Calculated properties

With optB88-vdW//rev-vdW-DF2, we obtain for the reaction cyclo[CH(O)CHCHCHCH]* + O* → cyclo[CCH(O)CHCHCH]* + OH* on Ru(10-15) (remark: not checked against measurements) a reaction energy relative to isolated adsorbed species, without coadsorbate interactions of 0.36 eV.
With rev-vdW-DF2, we obtain for the surface reaction N2H4(ads) → 2 NH2(ads) on Mo(110) with 1.7 preadsorbed Cp ligands per nm² (1.75 nm² cell) (remark: not checked against measurements) a reaction energy relative to isolated adsorbed species, without coadsorbate interactions of -2.78 eV.